{"formula": "tetragonal copper zinc oxide (Cu2ZnO4)", "sg": "#141", "case": "for T = 600 K", "xc": "r2SCAN", "50% quantile of the κL-weighted phonon frequency distribution for a 100 nm grain size [cm⁻¹]": 105, "90% quantile of the κL-weighted phonon frequency distribution for a 100 nm grain size [cm⁻¹]": 254}